With hybrid DFT (HSE06), we obtain for an Os atom occupying an Al lattice site ($\mathrm{Os_{Al}}$) in w-AlN (charge 0, spin 1/2, about Cs symmetry, nucleus: Os with 4 N at 2.00 to 2.14 Å, part of the defect and with the most spin) (remark: transition-metal guests' couplings missed their lab check; much of the isotropic part may be the PAW potential's error; the PAW potential made test molecules' isotropic parts too large; the orbital term is left out, and may be large; the isotropic part lacks core polarization; in a test radical the isotropic part was over 25% off the all-electron value) an A$_{iso}$(¹⁸⁹Os) of -149 MHz.